Simulation summary

crystal  symmetry  method  remark  formation energy [eV per atom]
hexagonal Ti3Sn  -  DFT (LDA)  -  -0.4
MnAlPb  #107  DFT-r2SCAN  doubtful: it relaxed to a cell whose proportions differ from the given one's by over 8%  0.2
ScPd2Al3  #191  DFT-PBEsol  -  -0.8
LiInSb  #164  DFT-r2SCAN  -  -0.4
GaAl3BP5  #160  DFT-PBEsol  -  -0.4
ZrVSi2O7  #5  DFT (LDA)  doubtful: it includes the strain energy of another functional's geometry  -3.1
Sr2AuO2Br  #166  DFT-PBEsol  -  -2.1
ZnCdSe2  #123  DFT-HSE06  -  -0.5